Calculated properties

MgSc₂Sn [P4/mmm], neutral Bᵢ, supercell size: 32 atoms; GGA-PBEsol; D(E) averaged from about 0.4 eV below to about 0.4 eV above EF: 0.867 states/eV per atom
CaCo₂In₉ [P6/mmm], Rh_Co, on 1 of 6 sublattice sites; r²SCAN; D(E) averaged from about 0.4 eV below to about 0.4 eV above EF: 0.308 states/eV per atom
TiNi₂Al [P6₃/mmc], neutral V_Ti, supercell size: 32 atoms; r2SCAN+rVV10; D(E) averaged from about 0.4 eV below to about 0.4 eV above EF: 0.683 states/eV per atom
Y₂Au₂Pb [P4₂/mnm], (100) surface, 11.9 Å thick; r²SCAN; D(E) averaged from about 0.4 eV below to about 0.4 eV above EF: 0.552 states/eV per atom
2H-niobium disulfide; r2SCAN+D3(BJ); D(E) averaged from about 0.4 eV below to about 0.4 eV above EF: 0.689 states/eV per atom
Pd₁₂CuIn₃ [P4/mmm], Hg_In (site 1 of 2), on 1 of 6 sublattice sites; GGA-PBEsol; D(E) averaged from about 0.4 eV below to about 0.4 eV above EF: 0.834 states/eV per atom
Ti₆CuGa₂ [P6̄2m], neutral V_Ti (12-fold site), supercell size: 27 atoms; r2SCAN+D3(BJ)-ATM; D(E) averaged from about 0.4 eV below to about 0.4 eV above EF: 1.107 states/eV per atom
Au2Ag2In [R3m], neutral Ag vacancy (next to 9 Ag and 3 In), 35-atom cell; r2SCAN+D3(BJ)-ATM (remark: doubtful); D(E) averaged from about 0.4 eV below to about 0.4 eV above EF: 0.313 states/eV per atom
aluminum (Al) [I4/mmm], Ru_Al, doped with 3.12% ruthenium; HSE; D(E) averaged from about 0.4 eV below to about 0.4 eV above EF: 0.331 states/eV per atom
SrCuZn3 [C2/c]; r²SCAN; D(E) averaged from about 0.4 eV below to about 0.4 eV above EF: 0.488 states/eV per atom
PtCoO2 [R-3m], Ag substituting for Pt, 14.3% Ag; GGA-PBEsol; D(E) averaged from about 0.4 eV below to about 0.4 eV above EF: 0.261 states/eV per atom
ZrMoZn₄ [F4̄3m], neutral V_Zn, supercell size: 24 atoms; r2SCAN+SOC; D(E) averaged from about 0.4 eV below to about 0.4 eV above EF: 0.626 states/eV per atom
Pt₅GaAs [P4/mmm], Sn_As, on 1 of 4 sublattice sites; BEEF-vdW; D(E) averaged from about 0.4 eV below to about 0.4 eV above EF: 0.316 states/eV per atom
Ti₃NTe [Cmcm], Bi_Ti (site 2 of 2), on 1 of 18 sublattice sites; GGA-PBEsol; D(E) averaged from about 0.4 eV below to about 0.4 eV above EF: 0.663 states/eV per atom
VNi₂Al₃ [P4/mmm], neutral Vac_Al (14-fold site), supercell size: 24 atoms; LDA; D(E) averaged from about 0.4 eV below to about 0.4 eV above EF: 0.595 states/eV per atom
La2AuCu2 [P4/mbm], neutral Cu interstitial, 30-atom cell; r²SCAN; D(E) averaged from about 0.4 eV below to about 0.4 eV above EF: 0.705 states/eV per atom
LaAu₂Ge₂ [I4/mmm], Ni_Au, on 1 of 10 sublattice sites; GGA-PBEsol; D(E) averaged from about 0.4 eV below to about 0.4 eV above EF: 0.320 states/eV per atom
BaMgAg [I4/mmm]; HSE03; D(E) averaged from about 0.4 eV below to about 0.4 eV above EF: 0.692 states/eV per atom
MgNi₄P₂ [P4₂/mnm], Al_Mg, on 1 of 4 sublattice sites; GGA-PBEsol; D(E) averaged from about 0.4 eV below to about 0.4 eV above EF: 0.519 states/eV per atom
Sc₃CAs [Cmcm]; GGA-PBEsol; D(E) averaged from about 0.4 eV below to about 0.4 eV above EF: 0.751 states/eV per atom
ScV2AlO6 [R3]; GGA-PBEsol; D(E) averaged from about 0.4 eV below to about 0.4 eV above EF: 0.463 states/eV per atom; spin polarisation in the vicinity of the Fermi level: 98.55 %; largest atomic spin magnetic moment: 1.598 Bohr magnetons
Cu₁₅In₄ [P4/mmm]; LDA; D(E) averaged from about 0.4 eV below to about 0.4 eV above EF: 0.303 states/eV per atom
Ta3Sn [Pm-3n]; HSE; D(E) averaged from about 0.4 eV below to about 0.4 eV above EF: 0.778 states/eV per atom
AlB2-type HfB2 [P6/mmm], Al substituting for Hf, 12.5% Al; PBEsol+SOC; D(E) averaged from about 0.4 eV below to about 0.4 eV above EF: 0.090 states/eV per atom
Nb₆InS₈ [P3]; HSE; D(E) averaged from about 0.4 eV below to about 0.4 eV above EF: 0.171 states/eV per atom
SrIrZnSn [R3m]; HSE03; D(E) averaged from about 0.4 eV below to about 0.4 eV above EF: 0.366 states/eV per atom
CaAuAl [Pnma], neutral Au interstitial, 24-atom cell; r2SCAN+SOC; D(E) averaged from about 0.4 eV below to about 0.4 eV above EF: 0.412 states/eV per atom
CsAgF₃ [Cmmm], neutral V_Cs, supercell size: 30 atoms; r²SCAN; D(E) averaged from about 0.4 eV below to about 0.4 eV above EF: 0.244 states/eV per atom
BaAg₃Te₃ [R3̄], neutral V_Ag, supercell size: 28 atoms; r²SCAN; D(E) averaged from about 0.4 eV below to about 0.4 eV above EF: 0.693 states/eV per atom
Rb₈Pt₂As₃P [Cm]; WC; D(E) averaged from about 0.4 eV below to about 0.4 eV above EF: 0.699 states/eV per atom
Ca2AgCu3Sn4 [P-4m2], neutral Cu-on-Sn antisite (site 1 of 3), 30-atom cell; rev-vdW-DF2; D(E) averaged from about 0.4 eV below to about 0.4 eV above EF: 0.416 states/eV per atom
Pt₃Au [Pmmm]; r2SCAN+SOC; D(E) averaged from about 0.4 eV below to about 0.4 eV above EF: 1.082 states/eV per atom